Calculated properties

Task: estimate the PBEsol result for Ba4Zr4O11 [Amm2].
Answer: volume per atom 15 Å³/atom

Task: estimate the PBEsol result for Pb4V3O10 [I4/mmm] (remark: doubtful).
Answer: volume per atom 12 Å³/atom

Q: What does PET-OMat-S (machine-learned potential) give for Mn2AgAl3 [P4/mmm] (-4.5% uniaxial strain along [001])?
A: The volume per atom is 14 Å³/atom.

Task: estimate the HISS result for Cl5Cs2Ni [No. 123].
Answer: volume per atom 33 Å³/atom

Q: What does r²SCAN give for TaNbPd [P4/nmm] (-1.5% biaxial strain in the (001) plane)?
A: The volume per atom is 17 Å³/atom.

Task: estimate the r²SCAN result for MoMnCo6 [P-6m2] (remark: doubtful).
Answer: volume per atom 11 Å³/atom

Task: estimate the EAM (force field) result for AlCu2Pt3 [No. 65] (remark: doubtful: it relaxed to a cell whose proportions differ from the given one's by over 8%).
Answer: volume per atom 14 Å³/atom

Task: estimate the SevenNet-l3i5 (machine-learned potential) result for Co3IrRu [No. 160].
Answer: volume per atom 12 Å³/atom

Q: What does revTPSS give for LiPbRhZr [No. 216]?
A: The volume per atom is 17 Å³/atom.

Task: estimate the PET-OMAD-S (machine-learned potential) result for Al6As5InP2 [No. 44].
Answer: volume per atom 23 Å³/atom

Q: What does r²SCAN give for PdRu6Sn4 [P3m1] (at 3 GPa) (remark: doubtful)?
A: The volume per atom is 17 Å³/atom.

Task: estimate the PET-OMat-S (machine-learned potential) result for FeO4Sb [No. 109] ((001) biaxial strain, ε = +1.2%).
Answer: volume per atom 12 Å³/atom